Compound, System, Functional, Remark, Lower end of the band's harmonic frequency range [cm-1], Harmonic frequency ω of the band's highest-frequency mode [cm-1]
pristine Ir(111), "band of the umbrella of CH3 bonded to N (mixed with the antisymmetric deformation of CH3 bonded to N; 3 modes per cell) at the reacting site before the step NMe2* + H* → HNMe2 (earlier: HNMe2 dissociates at a bond to H), cell covering 1.0 square nanometres", r2SCAN+rVV10, such values missed their lab check in r2SCAN+rVV10, 1408, 1439